{"compound": "gaseous Ge(NHMe)(NEtMe)", "system": "name: (ethylmethylamido)(methylamido)germanium", "method": "G0W0@ωB97X-D3(BJ)//ωB97X-D3(BJ)", "remark": "not checked against measurements", "negative of the energy of occupied level 15 relative to vacuum, counted from the highest, degenerate levels grouped [eV]": 21.4, "negative of the energy of occupied level 16 relative to vacuum, counted from the highest, degenerate levels grouped [eV]": 21.8, "negative of the energy of occupied level 17 relative to vacuum, counted from the highest, degenerate levels grouped [eV]": 23.9, "negative of the energy of occupied level 18 relative to vacuum, counted from the highest, degenerate levels grouped [eV]": 26.7, "negative of the energy of occupied level 19 relative to vacuum, counted from the highest, degenerate levels grouped [eV]": 27.5}
{"compound": "gaseous AsCl2(OEt)", "system": "name: dichloro(ethoxy)arsine", "method": "G0W0@ωB97X-D3(BJ)//ωB97X-D3(BJ)", "remark": "not checked against measurements", "negative of the energy of occupied level 15 relative to vacuum, counted from the highest, degenerate levels grouped [eV]": 21.1, "negative of the energy of occupied level 16 relative to vacuum, counted from the highest, degenerate levels grouped [eV]": 24.6, "negative of the energy of occupied level 17 relative to vacuum, counted from the highest, degenerate levels grouped [eV]": 24.8, "negative of the energy of occupied level 18 relative to vacuum, counted from the highest, degenerate levels grouped [eV]": 26.0, "negative of the energy of occupied level 19 relative to vacuum, counted from the highest, degenerate levels grouped [eV]": 31.7}